[MACE-MPA-0 (machine-learned potential)] Nb₅Mo in Cmmm, no. 65, uniaxial strain ∥ [010]: -3.6%, transverse dimensions constant: E(ε) − E(0) = 18.29 meV per atom, stress along the uniaxial loading direction (positive for tension) = -9.723 GPa
[HSE] MgHfRhGa in F4̄3m, no. 216 (remark: without LO-TO splitting): highest phonon wavenumber at q = 0 (without LO–TO splitting) = 275 1/cm
[AK13] ferroelectric LiTaO₃ in R3c, no. 161, +4.5% biaxial strain in (0001), no Poisson relaxation: calculated smallest valence-to-conduction band gap at the same k-point = 4.123 eV; vs experiment: unstrained LiTaO3 (R3c): smallest direct gap = 4.9 eV (298 K)
[LAK] ordered Ga₀.₄Al₀.₆N in R3m, no. 160: me* = 0.27 m_e
[PBEsol+U] LuCoZn in Imma, no. 74: mean density of states in a window of roughly ±0.2 eV centred on EF = 0.648 states/eV per atom
[PET-OMAD-S (machine-learned potential)] Cd₅Ag in P6̄m2, no. 187 (remark: without LO-TO splitting): highest phonon wavenumber at q = 0 (without LO–TO splitting) = 155 1/cm
[r2SCAN+rVV10] Cs₂ThBr₅I in I4mm, no. 107 (remark: doubtful: it includes the strain energy of another functional's geometry): enthalpy of formation = -2.2 eV per atom
[GGA-PBEsol] AgMgSn in I4mm: V/N = 21 A^3/atom
[HSE] ordered Si₀.₅Ge₀.₅O₂ in P1, no. 1, under 2 GPa pressure: V/N = 13 A^3/atom
[r²SCAN] Ga3AlNAs3 in Pmm2 (remark: without LO-TO splitting): highest phonon wavenumber at q = 0 (without LO–TO splitting) = 468 1/cm
[GGA-PBEsol] B20 NiSi in P2₁3, no. 198: mean density of states in a window of roughly ±0.2 eV centred on EF = 0.332 states/eV per atom
[WC] Mn₂CoAl in F4̄3m, no. 216: calculated energy band gap = 0.0 eV
[r²SCAN] LaCu in R3̄m, no. 166 (remark: doubtful): average Fermi velocity = 2.752 10⁵ m/s, free-carrier plasma energy averaged over all directions = 3.415 eV, basal-plane Drude plasma energy ħω_p = 3.738 eV
[vdW-DF3-opt2] ordered SrCaSi₀.₅Ge₀.₅O₄ in C2, no. 5: mixing enthalpy with respect to F222 Sr₄SiGeO₈ and F222 Ca₄SiGeO₈ = -1.973 meV per atom
[HSE03] TaIn₂ in P4/mmm, no. 123: V/N = 22 A^3/atom
[rVV10] TiSnTe4 in P3m1: elastic modulus C33 = 33.37 GPa, elastic modulus C44 = 3.11 GPa, Poisson's ratio (Hill) = 0.386